Computed values

formula	space group	theory	result
tetragonal Sr2MgZn2	P4/mbm	DFT-r2SCAN	plasma frequency 4.03 eV; rms Fermi velocity 4.55 ×10⁵ m/s; resistivity times mean free path 15.9 ×10⁻¹⁶ Ω m²; lowest plasma frequency 3.77 eV; highest plasma frequency 4.50 eV; resistivity times mean free path along best axis 13.5 ×10⁻¹⁶ Ω m²
tetragonal (H5O2)2(SO4)	P-42_1c	DFT-HSE06	calculated band gap 7.52 eV
orthorhombic CaCuGa2	Cmcm	DFT-r2SCAN	volume 18.5 Å³ per atom
BaZrSeS2	P4/mmm	DFT-HSE06	calculated least direct gap 1.35 eV; calculated band gap with spin-orbit coupling 0.98 eV
tetragonal LaAgTa2O7	I-4m2	DFT-r2SCAN	electron mass (in the ab plane) 0.38 m_e
monoclinic InGa2Sb3	Cc	r²SCAN+rVV10 shifted to the HSE06 gap	refractive index at 589 nm (at 10° from c) 4.98; refractive index at 589 nm (at 30° from a) 5.06; refractive index at 589 nm (along b) 5.13
monoclinic PaO(OH)Se	P2_1/m	r²SCAN shifted to the HSE06 gap	refractive index at 589 nm (at 9° from a) 3.10; refractive index at 589 nm (nearly perpendicular to the ab plane) 3.42; refractive index at 589 nm (along b) 3.57
Zr2SbSe6	C2/m	r²SCAN+rVV10	unscreened plasma energy of free electrons 1.64 eV; least unscreened plasma energy over polarisations 0.79 eV; lowest plasmon 18.23 eV; sunlight absorbed by an opaque piece 66 %; daylight through a 10 nm film 54 %; width of hyperbolic range 0.05 eV